Computed values

| crystal | symmetry | system | method | remark | result |
|---|---|---|---|---|---|
| BaTiO3 | Amm2 | Ca substituting for Ba, 1 in 8 | DFT (r2SCAN) | - | length of lattice vector a 3.949 angstrom; unit cell dimension b 5.681 angstrom; lattice parameter c 5.723 angstrom; average distance from the impurity site to the 12 nearest atoms 2.803 angstrom; relative variation of the volume per atom -1.416 % |
| ZrRh2 | - | (100) film, about 11 Å thick, with Ru for the outermost Rh | DFT (PBEsol) | - | mean distance to the closest neighbouring atom 2.640 angstrom; distance between the outermost atomic planes 9.632 angstrom; minimum distance d_min from a substitution site to any atom in the rest of the slab 2.564 angstrom |
| rhombohedral ordered InGaS₁.₅Se₁.₅ | R3, rhombohedral | neutral copper at an interstitial site (Cuᵢ), 40-atom cell, from the pure elements | DFT-LDA | doubtful: it includes the strain energy of another functional's geometry | defect formation energy 0.31 eV |
| tetragonal Pt₅Au | P4/mmm, tetragonal | - | DFT (PBEsol) | - | density of states within about 0.4 eV of the Fermi energy 1.333 states/eV per atom |
| tetragonal CoPt₅Ni₄ | P4/mmm, tetragonal | (110) slab, 7.6 Å film | hybrid DFT (HSE06) | - | net spin moment 0.84 μB/atom |
| cubic V₃Co | Pm3̄n, cubic | antimony incorporated on the cobalt sublattice (Sb(Co)), 1 in 8 | DFT (r2SCAN) | - | length of lattice vector a 4.657 angstrom; average distance from the impurity site to the 12 nearest atoms 2.688 angstrom; relative variation of the volume per atom 2.725 % |
| NiNb2S4Se2 | - | Sb substituting for S (next to 3 Nb) in a sheet, 1 in 12 | BEEF-vdW | doubtful: it includes the strain energy of another functional's geometry | ΔE_sub 1.71 eV |
| trigonal Ga₈RhSe₇ | P3̄m1, trigonal | far pair | HSE06+D3(BJ) | doubtful: it includes the strain energy of another functional's geometry | pair association energy (negative favors association) -1.331 eV |
| monoclinic Mg₃Y₄Ru₂ | P2/m, monoclinic | (110) slab, 13.6 Å film | AM05 | - | calculated Eg 0.00 eV |
| monoclinic InAl₂N₂As | Cm, monoclinic | phosphorus incorporated on the nitrogen sublattice (P(N)) (site 1 of 4), 1 in 12 | r2SCAN+SOC | doubtful: it includes the strain energy of another functional's geometry | ΔE_sub 0.55 eV |
| orthorhombic NbRh₅ | Cmmm, orthorhombic | - | DFT (PBEsol) | - | average volume per atom 14.0 Å³ per atom |
| cubic PtZn₃ | Pm3̄m, cubic | neutral oxygen at an interstitial site (Oᵢ), 32-atom cell, Pt-rich | MACE-MPA-0 (machine-learned potential) | - | defect formation energy -1.87 eV |